Relaxed structures from a DFT study of Se on P's site at the P core of the 90° Shockley partial in InP (F-43m)

They can include metastable forms and reference structures, such as a clean host or a free molecule. Learned potentials proposed many of the starting structures, and made any amorphous part.

The defect in the dipole's cell (In288P287Se, charge -1), relaxed in r2SCAN:
576
Lattice="20.4103 -20.5032 0.021 22.9027 20.5032 -0.0398 0 0 16.707" pbc="T T T"
P 11.411 -10.682 0.014
P 25.874 -10.648 0.005
In 21.088 -9.828 0.007
In 28.278 -9.807 0.002
P 21.126 -7.271 0.013
P 28.305 -7.258 0.016
In 8.95 -6.367 0.011
In 23.534 -6.408 0.014
In 30.704 -6.413 0.027
P 23.657 -3.855 0.023
P 30.776 -3.862 0.029
P 8.851 -3.812 0.011
P 16.474 -3.849 -0.001
In 18.92 -2.995 0.009
In 26.061 -2.98 0.014
P 19.339 -0.461 0.003
In 8.182 0.409 0.033
In 21.742 0.432 -0.003
P 29.326 2.934 0.044
P 36.886 2.938 -0.016
P 22.061 2.981 0.006
P 14.996 3.104 -0.01
In 17.373 3.895 0.006
In 24.477 3.853 0.019
P 31.874 6.322 0.028
P 17.44 6.437 0.01
P 24.597 6.413 0.002
In 34.295 7.232 -0.022
In 19.829 7.278 0.002
In 27.012 7.275 0.016
P 12.645 9.796 -0.012
P 19.842 9.828 -0.002
P 27.051 9.833 -0.009
In 15.04 10.628 0.028
In 22.234 10.694 -0.012
In 29.473 10.683 0
P 29.44 13.245 -0.024
P 22.185 13.25 -0.03
In 17.391 14.023 -0.017
In 24.587 14.106 -0.032
P 3.539 -0.439 0.058
P 26.355 -0.438 0.061
In 31.814 3.724 0.092
P 15.008 13.171 0.07
In 33.176 -3.076 0.227
In 14.533 0.593 0.204
P 33.911 -0.599 0.786
In 12.045 0.598 1.469
P 35.971 -0.631 1.692
P 12.747 -3.722 1.931
In 12.67 -6.301 2.029
P 29.94 -0.47 2.04
In 40.889 0.451 2.027
P 11.418 3.041 2.019
In 6.753 3.9 2.032
In 9.064 7.288 2.036
P 20.854 16.636 2.039
In 23.237 17.509 2.036
P 22.874 20.056 2.039
P 17.632 -17.506 2.074
In 20.039 -16.645 2.085
P 19.915 -14.092 2.088
P 27.082 -14.057 2.07
In 15.023 -13.273 2.088
In 22.322 -13.238 2.092
P 15.031 -10.693 2.089
P 22.287 -10.683 2.093
P 29.448 -10.676 2.085
In 31.859 -9.893 2.093
In 10.212 -9.768 2.106
In 17.459 -9.83 2.095
In 24.687 -9.816 2.097
P 31.844 -7.359 2.097
P 17.508 -7.264 2.105
P 24.721 -7.264 2.099
P 10.229 -7.18 2.097
In 19.935 -6.413 2.104
In 27.123 -6.412 2.099
P 20.074 -3.854 2.117
P 27.219 -3.859 2.097
P 5.226 -3.815 2.095
In 36.506 -3.136 2.064
In 22.497 -2.979 2.111
In 29.618 -3.016 2.104
In 7.647 -2.912 2.136
In 15.273 -2.933 2.067
P 15.89 -0.446 2.125
P 22.82 -0.43 2.132
In 4.787 0.433 2.124
In 18.262 0.417 2.122
In 25.225 0.464 2.126
P 4.391 2.979 2.066
P 18.501 2.973 2.094
P 25.674 3 2.111
In 35.523 3.711 2.054
In 20.893 3.846 2.103
In 28.135 3.843 2.122
In 13.781 3.942 2.054
P 35.499 6.312 2.055
P 21.004 6.404 2.092
P 28.226 6.411 2.103
P 13.836 6.475 2.087
In 30.671 7.229 2.117
In 16.243 7.257 2.097
In 23.402 7.278 2.092
P 16.247 9.8 2.108
P 23.436 9.837 2.078
P 30.704 9.814 2.086
In 18.636 10.657 2.088
In 25.844 10.702 2.08
P 18.592 13.206 2.077
P 25.813 13.262 2.061
In 20.974 14.082 2.064
In 28.229 14.129 2.066
In 34.225 -6.533 2.199
P 33.013 2.86 2.219
P 7.24 -0.374 2.252
P 34.161 -3.998 2.355
In 32.29 0.38 2.537
P 12.31 -0.42 3.858
In 37.103 0.423 3.909
P 39.589 -0.436 4.023
In 11.641 -2.885 4.09
In 1.153 0.437 4.144
In 28.812 0.411 4.109
P 14.915 2.97 4.129
P 36.85 2.968 4.113
P 7.87 3.108 4.144
In 39.287 3.837 4.109
In 10.261 3.944 4.118
P 10.253 6.484 4.127
In 34.303 7.232 4.149
P 29.509 13.316 4.149
In 24.579 14.093 4.148
P 24.449 16.647 4.129
In 19.645 17.526 4.105
P 21.233 -17.517 4.172
In 23.631 -16.657 4.18
P 16.276 -14.105 4.169
P 23.508 -14.104 4.18
In 18.697 -13.248 4.174
In 25.903 -13.246 4.177
P 11.417 -10.682 4.186
P 18.676 -10.688 4.177
P 25.855 -10.696 4.183
In 28.252 -9.866 4.179
In 13.831 -9.771 4.168
In 21.091 -9.831 4.181
P 21.139 -7.274 4.185
P 28.248 -7.328 4.188
P 13.855 -7.187 4.151
In 30.662 -6.588 4.192
In 16.306 -6.37 4.189
In 23.546 -6.403 4.185
In 9.03 -6.236 4.187
P 30.627 -4.069 4.175
P 37.713 -3.906 4.159
P 16.417 -3.808 4.203
P 23.68 -3.848 4.19
P 9.064 -3.631 4.196
In 3.947 -2.989 4.176
In 18.883 -2.974 4.202
In 26.088 -2.984 4.184
P 3.552 -0.446 4.171
P 26.412 -0.434 4.189
In 14.705 0.398 4.202
In 21.713 0.44 4.246
P 29.342 2.944 4.211
P 22.067 2.988 4.196
In 17.306 3.821 4.173
In 24.482 3.871 4.193
P 31.874 6.342 4.225
P 17.408 6.378 4.182
P 24.605 6.432 4.184
In 19.801 7.243 4.178
In 12.651 7.291 4.176
In 27.023 7.296 4.183
P 12.64 9.828 4.181
P 19.831 9.798 4.171
P 27.075 9.863 4.168
In 15.051 10.61 4.201
In 22.223 10.674 4.168
In 29.5 10.736 4.163
P 15.032 13.146 4.236
P 22.181 13.23 4.151
In 17.396 14.043 4.165
P 19.301 -0.439 4.273
In 31.841 3.755 4.303
In 32.922 -3.129 4.435
In 8.359 0.591 4.382
P 32.241 -0.638 5.06
In 10.841 0.591 5.658
P 30.202 -0.624 5.998
P 36.176 -0.501 6.053
In 40.83 0.432 6.119
P 17.605 -17.517 6.24
In 36.515 -3.052 6.227
P 11.425 3.039 6.182
In 35.64 3.839 6.246
In 13.815 3.86 6.232
P 13.829 6.415 6.248
P 35.559 6.403 6.236
In 9.065 7.283 6.229
P 18.6 13.192 6.241
P 25.803 13.247 6.239
In 20.975 14.093 6.232
In 28.218 14.106 6.233
P 20.848 16.651 6.195
In 23.231 17.524 6.21
P 22.862 20.074 6.18
In 20.021 -16.66 6.256
P 19.905 -14.102 6.265
P 27.081 -14.062 6.28
In 15.074 -13.223 6.258
In 22.313 -13.247 6.269
P 15.054 -10.656 6.252
P 22.28 -10.689 6.272
P 29.449 -10.675 6.272
In 31.855 -9.872 6.296
In 10.216 -9.765 6.271
In 17.481 -9.814 6.265
In 24.68 -9.823 6.268
P 17.53 -7.255 6.262
P 24.712 -7.27 6.277
P 31.844 -7.334 6.306
P 10.229 -7.179 6.273
In 34.242 -6.54 6.337
In 19.956 -6.405 6.273
In 27.117 -6.439 6.281
In 12.669 -6.301 6.263
P 20.105 -3.85 6.274
P 27.198 -3.887 6.284
P 5.206 -3.845 6.256
P 12.734 -3.718 6.273
In 29.598 -3.119 6.258
In 22.532 -2.979 6.285
In 7.615 -2.92 6.262
In 15.239 -2.916 6.314
P 6.994 -0.433 6.315
P 22.932 -0.437 6.298
In 4.629 0.428 6.295
In 18.085 0.431 6.346
In 25.341 0.456 6.3
P 4.381 2.985 6.256
P 18.47 2.974 6.274
P 25.68 3.005 6.282
In 20.874 3.843 6.275
In 6.754 3.892 6.26
In 28.122 3.854 6.261
P 20.993 6.402 6.272
P 28.228 6.418 6.272
In 16.228 7.233 6.269
In 23.394 7.273 6.268
In 30.659 7.273 6.281
P 16.247 9.778 6.281
P 23.431 9.832 6.259
P 30.699 9.845 6.258
In 18.635 10.643 6.256
In 25.84 10.69 6.254
P 34.203 -4 6.415
P 15.629 -0.377 6.435
P 33.223 2.932 6.386
In 33.882 0.443 6.689
P 10.569 -0.436 8.033
In 37.38 0.396 8.111
P 21.217 -17.519 8.349
P 16.285 -14.09 8.35
In 13.847 -9.797 8.347
P 13.895 -7.228 8.327
P 37.72 -3.941 8.294
In 11.267 -2.903 8.263
P 39.768 -0.455 8.252
P 26.64 -0.434 8.3
In 1.113 0.429 8.345
In 29.137 0.401 8.288
P 36.89 2.933 8.308
P 7.928 2.984 8.326
P 29.406 2.962 8.314
P 14.992 3.107 8.346
In 10.287 3.898 8.282
In 39.299 3.852 8.303
P 10.25 6.445 8.31
In 12.65 7.256 8.336
In 34.317 7.258 8.328
P 27.052 9.831 8.349
In 22.231 10.699 8.344
P 29.44 13.247 8.332
P 22.183 13.255 8.328
In 17.397 14.016 8.324
In 24.586 14.109 8.325
P 24.459 16.664 8.302
In 19.655 17.492 8.29
In 23.613 -16.654 8.359
P 23.511 -14.095 8.358
In 18.705 -13.236 8.356
In 25.895 -13.194 8.352
P 11.419 -10.663 8.365
P 18.68 -10.674 8.358
P 25.875 -10.646 8.358
In 21.096 -9.82 8.362
In 28.279 -9.807 8.357
P 21.143 -7.26 8.367
P 28.308 -7.255 8.372
In 8.95 -6.365 8.365
In 16.337 -6.395 8.355
In 23.556 -6.395 8.371
In 30.712 -6.423 8.392
P 30.786 -3.859 8.384
P 8.85 -3.811 8.367
P 16.483 -3.842 8.355
P 23.708 -3.835 8.374
In 3.967 -2.976 8.351
In 18.931 -2.988 8.369
In 26.126 -2.969 8.384
P 19.355 -0.453 8.367
P 3.537 -0.439 8.415
In 8.182 0.409 8.389
In 21.763 0.435 8.37
P 22.061 2.987 8.365
In 31.881 3.8 8.417
In 17.367 3.902 8.364
In 24.474 3.863 8.36
P 17.435 6.443 8.365
P 24.596 6.42 8.362
P 31.888 6.375 8.36
In 19.823 7.286 8.358
In 27.014 7.273 8.356
P 12.641 9.797 8.353
P 19.839 9.834 8.354
In 15.047 10.6 8.368
In 29.473 10.686 8.351
P 15.022 13.138 8.395
In 33.205 -3.115 8.572
In 14.524 0.598 8.564
P 33.999 -0.646 9.062
In 12.039 0.6 9.827
P 36.029 -0.655 10.011
P 12.749 -3.719 10.284
In 28.104 3.849 10.334
P 17.624 -17.508 10.426
In 20.033 -16.647 10.439
P 19.915 -14.092 10.442
P 27.08 -14.055 10.425
In 15.043 -13.258 10.441
In 22.322 -13.235 10.446
P 15.043 -10.68 10.442
P 22.293 -10.678 10.447
P 29.444 -10.672 10.443
In 17.471 -9.82 10.449
In 12.672 -6.297 10.382
In 36.543 -3.164 10.397
In 15.275 -2.929 10.419
P 30.141 -0.454 10.44
P 22.958 -0.427 10.446
In 25.42 0.417 10.404
In 40.854 0.445 10.373
P 4.389 2.98 10.421
P 11.415 3.043 10.375
P 18.499 2.981 10.449
P 25.69 2.981 10.444
In 35.573 3.738 10.394
In 6.752 3.902 10.387
In 13.777 3.944 10.41
P 35.523 6.334 10.404
P 20.998 6.412 10.447
P 28.247 6.399 10.445
P 13.835 6.477 10.444
In 9.062 7.291 10.392
In 23.396 7.284 10.445
P 23.433 9.842 10.435
P 30.707 9.819 10.44
In 18.63 10.662 10.443
In 25.842 10.702 10.434
P 18.585 13.212 10.431
P 25.811 13.262 10.418
In 20.967 14.088 10.417
In 28.227 14.128 10.423
P 20.842 16.643 10.39
In 23.226 17.513 10.389
P 22.849 20.059 10.387
In 31.849 -9.878 10.457
In 10.217 -9.762 10.46
In 24.694 -9.808 10.452
P 17.522 -7.254 10.458
P 24.736 -7.253 10.455
P 31.832 -7.343 10.476
P 10.23 -7.177 10.451
In 34.242 -6.599 10.527
In 19.952 -6.402 10.457
In 27.139 -6.393 10.462
P 5.223 -3.816 10.452
P 20.106 -3.842 10.466
P 27.276 -3.837 10.469
In 22.537 -2.97 10.461
In 29.696 -3.003 10.506
In 7.645 -2.912 10.492
P 15.891 -0.442 10.477
In 4.784 0.434 10.481
In 18.261 0.424 10.475
P 33.073 2.917 10.52
In 20.89 3.856 10.456
In 30.69 7.238 10.46
In 16.24 7.262 10.455
P 16.242 9.804 10.467
P 34.227 -4.085 10.639
P 7.237 -0.374 10.608
In 32.583 0.407 10.871
P 12.309 -0.42 12.213
In 37.058 0.396 12.293
In 11.64 -2.885 12.444
P 39.567 -0.437 12.379
P 21.229 -17.516 12.525
In 23.628 -16.654 12.534
P 16.275 -14.113 12.524
P 23.51 -14.1 12.534
In 18.696 -13.251 12.53
In 25.904 -13.236 12.531
P 11.426 -10.671 12.541
P 18.679 -10.689 12.532
P 25.863 -10.684 12.538
In 13.841 -9.764 12.521
In 21.094 -9.83 12.536
In 28.259 -9.839 12.537
P 21.146 -7.272 12.539
P 13.861 -7.181 12.504
In 16.312 -6.365 12.54
In 23.555 -6.4 12.544
In 9.029 -6.238 12.542
P 37.707 -3.907 12.525
P 23.702 -3.846 12.545
P 9.063 -3.633 12.549
In 3.939 -2.988 12.53
In 18.894 -2.97 12.543
P 3.539 -0.446 12.523
P 26.493 -0.443 12.538
In 1.135 0.435 12.495
In 21.767 0.431 12.544
P 14.915 2.971 12.482
P 22.081 2.984 12.534
P 36.84 2.952 12.474
P 7.87 3.108 12.497
In 17.304 3.828 12.528
In 39.277 3.825 12.468
In 10.259 3.946 12.473
In 24.495 3.863 12.534
P 17.404 6.386 12.541
P 24.606 6.422 12.527
P 10.252 6.486 12.481
In 19.797 7.25 12.535
In 34.333 7.25 12.505
In 12.649 7.296 12.531
In 27.021 7.282 12.525
P 12.638 9.832 12.535
P 19.824 9.805 12.528
P 27.079 9.849 12.515
In 22.217 10.679 12.523
In 29.502 10.729 12.521
P 22.172 13.236 12.506
P 29.509 13.31 12.504
In 17.387 14.045 12.523
In 24.573 14.096 12.502
P 24.439 16.65 12.483
In 19.636 17.528 12.463
P 28.264 -7.299 12.551
In 30.661 -6.484 12.566
P 30.716 -3.968 12.6
P 16.426 -3.803 12.55
In 26.118 -2.99 12.565
P 19.34 -0.436 12.599
In 28.986 0.182 12.637
In 14.704 0.399 12.554
Se 29.391 2.959 12.566
P 31.893 6.374 12.58
In 15.049 10.613 12.566
P 15.025 13.146 12.604
In 33.097 -3.082 12.689
In 8.359 0.592 12.736
In 32.061 3.817 12.671
P 32.57 -0.684 13.079
In 10.841 0.592 14.011
P 36.25 -0.5 14.501
In 40.808 0.425 14.481
P 11.426 3.04 14.535
P 22.849 20.075 14.535
P 17.597 -17.521 14.6
In 20.014 -16.663 14.61
P 19.904 -14.104 14.62
P 27.082 -14.06 14.632
In 15.068 -13.231 14.613
In 22.313 -13.246 14.623
P 15.05 -10.663 14.605
P 22.284 -10.687 14.627
P 29.451 -10.67 14.624
In 31.852 -9.854 14.645
In 10.217 -9.769 14.63
In 17.478 -9.819 14.617
In 24.684 -9.813 14.622
P 17.525 -7.26 14.614
P 24.722 -7.26 14.635
P 10.229 -7.182 14.627
In 19.951 -6.41 14.623
In 27.125 -6.4 14.64
In 12.669 -6.302 14.617
P 20.094 -3.855 14.62
P 5.204 -3.847 14.607
P 12.736 -3.719 14.625
In 22.52 -2.986 14.627
In 36.52 -3.049 14.611
In 7.613 -2.921 14.614
P 22.911 -0.444 14.626
In 4.626 0.428 14.644
In 25.324 0.427 14.628
P 4.381 2.985 14.607
P 18.477 2.971 14.62
P 25.671 2.986 14.627
In 20.883 3.835 14.618
In 35.635 3.815 14.619
In 6.753 3.894 14.613
In 13.816 3.86 14.585
P 13.831 6.415 14.599
P 20.996 6.397 14.619
P 28.231 6.43 14.62
P 35.555 6.386 14.596
In 16.227 7.243 14.63
In 9.065 7.289 14.582
In 23.397 7.267 14.619
P 23.431 9.826 14.607
P 30.701 9.833 14.615
In 18.631 10.649 14.616
In 25.84 10.684 14.602
P 18.591 13.199 14.603
P 25.802 13.242 14.586
In 20.966 14.097 14.59
In 28.217 14.104 14.585
P 20.835 16.655 14.558
In 23.221 17.525 14.567
P 31.843 -7.32 14.655
In 34.236 -6.511 14.706
P 27.251 -3.854 14.661
In 15.242 -2.916 14.661
In 29.632 -2.907 14.656
P 6.992 -0.434 14.667
P 30.186 -0.438 14.737
In 18.102 0.426 14.674
In 30.674 7.258 14.664
P 16.241 9.789 14.65
P 34.203 -3.981 14.786
P 15.642 -0.379 14.779
P 33.223 2.887 14.782
In 28.072 3.89 14.764
In 33.868 0.35 14.94
P 10.57 -0.437 16.385
In 37.4 0.409 16.539
In 11.268 -2.904 16.615
P 39.783 -0.454 16.639
In 28.782 0.374 16.624
In 10.289 3.899 16.634
P 21.218 -17.521 16.7
In 23.614 -16.655 16.711
P 16.28 -14.091 16.707
P 23.511 -14.096 16.711
In 18.7 -13.239 16.71
In 25.894 -13.195 16.705
P 18.672 -10.68 16.712
In 13.837 -9.809 16.701
P 13.888 -7.238 16.681
In 16.329 -6.403 16.707
P 37.709 -3.936 16.686
In 3.967 -2.977 16.702
In 1.115 0.428 16.693
P 7.93 2.984 16.677
In 39.294 3.853 16.665
P 10.252 6.445 16.661
In 12.653 7.256 16.685
P 24.46 16.661 16.652
In 19.648 17.492 16.663
